Calculated properties

When V_O near the a-ZrO₂/a-Al₂O₃ interface (0.9 Å into the amorphous Al2O3 from interface 1, total charge +2, reaction: H in the O vacancy + H on a nearby anion → the vacancy + H2) is calculated with HSE06 + transition-state theory with a kT/h prefactor (remark: one path at one site in one model; an end point may not be fully relaxed; may include a change elsewhere in the stack; not checked against measurements), the log10(kf/s⁻¹) with zero-point energy correction at 125 °C is 4.6 and the log10(kf/s⁻¹) with zero-point energy correction at 400 °C is 8.2.

We ran HISS + transition-state theory with a kT/h prefactor on three-coordinated Si defect (2 × Si, 1 × O neighbors) near the interface of Si(001) with HfO₂ (0.6 Å into the Si from interface 2, the lower (001) face of Si against HfO2, total charge 0, reaction: Si-H + H2O → Si-OH + H2) (remark: one path at one site in one model; more than one step, with one saddle converged; not checked against measurements) and found that its log10(kf/s⁻¹) with zero-point energy correction at 125 °C is -9.6, its log10(kf/s⁻¹) with zero-point energy correction at 400 °C is -0.2, its log10 kr (s⁻¹, ZPE-corrected, T = 125 °C) is -21.2 and its log10 kr (s⁻¹, ZPE-corrected, T = 400 °C) is -7.0.

We ran r2SCAN+rVV10 + transition-state theory with a kT/h prefactor on a Ge dangling bond (backed by three Ge) near the interface of GeO2 on Ge(110) (0.9 Å into the Ge from interface 1, total charge 0, reaction: Ge• + H2 → Ge-H + H) (remark: one path at one site in one model; the released atom ends up bonded, not free; may include a change elsewhere in the stack; not checked against measurements) and found that its log10(kf/s⁻¹) with zero-point energy correction at 125 °C is 4.3, its log10(kf/s⁻¹) with zero-point energy correction at 400 °C is 8.0, its log10 kr (s⁻¹, ZPE-corrected, T = 125 °C) is 6.4 and its log10 kr (s⁻¹, ZPE-corrected, T = 400 °C) is 9.3.

When a near-interface O vacancy at Al₂O₃ on cation-terminated In₀.₅Ga₀.₅As(001) (0.0 Å into the amorphous Al2O3 from interface 2, the lower cation-terminated (001) face of In0.5Ga0.5As against Al2O3, total charge +1, reaction: H in the O vacancy → the vacancy + H on a nearby anion) is calculated with r2SCAN + transition-state theory with a kT/h prefactor (remark: one path at one site in one model; not checked against measurements), the log10(kf/s⁻¹) with zero-point energy correction at 125 °C is -10.5 and the log10(kf/s⁻¹) with zero-point energy correction at 400 °C is -0.7.

We ran HISS + transition-state theory with a kT/h prefactor on V_O near the a-Hf₀.₅Zr₀.₅O₂/a-SiO₂ interface (2.7 Å into the amorphous Hf0.5Zr0.5O2 from interface 1, total charge +1, reaction: H in the O vacancy → the vacancy + H on a nearby anion) (remark: one path at one site in one model; not checked against measurements) and found that its log10(kf/s⁻¹) with zero-point energy correction at 125 °C is -28.8, its log10(kf/s⁻¹) with zero-point energy correction at 400 °C is -11.5, its log10 kr (s⁻¹, ZPE-corrected, T = 125 °C) is 9.7 and its log10 kr (s⁻¹, ZPE-corrected, T = 400 °C) is 11.2.

We ran HISS + transition-state theory with a kT/h prefactor on an O vacancy near the interface of amorphous HfO2 on amorphous SiO2 (5.6 Å into the amorphous HfO2 from interface 2, total charge +1, reaction: H in the O vacancy → the vacancy + H on a nearby anion) (remark: one path at one site in one model; not checked against measurements) and found that its log10(kf/s⁻¹) with zero-point energy correction at 125 °C is -30.0 and its log10(kf/s⁻¹) with zero-point energy correction at 400 °C is -12.2.

When an O vacancy near the interface of SiO2 on the polar faces of 4H-SiC (model 3) (0.6 Å into the amorphous SiO2 from interface 2, the C face, (000-1), of 4H-SiC against SiO2, total charge 0, reaction: Si-C + HF → Si-F + H-C) is calculated with HSE06 + transition-state theory with a kT/h prefactor (remark: one path at one site in one model; an end point may not be fully relaxed; may include a change elsewhere in the stack; not checked against measurements), the log10(kf/s⁻¹) with zero-point energy correction at 125 °C is -18.1, the log10(kf/s⁻¹) with zero-point energy correction at 400 °C is -5.2, the log10 kr (s⁻¹, ZPE-corrected, T = 125 °C) is -27.5 and the log10 kr (s⁻¹, ZPE-corrected, T = 400 °C) is -10.8.

We ran HISS + transition-state theory with a kT/h prefactor on missing N atom near the interface of an Al₂SiO₅ film on GaN(0001) (6.2 Å into the GaN from interface 2, the N face, (000-1), of GaN against Al2SiO5, total charge +2, reaction: H in the N vacancy → the vacancy + H on a nearby anion) (remark: one path at one site in one model; not checked against measurements) and found that its log10(kf/s⁻¹) with zero-point energy correction at 125 °C is -19.8 and its log10(kf/s⁻¹) with zero-point energy correction at 400 °C is -6.2.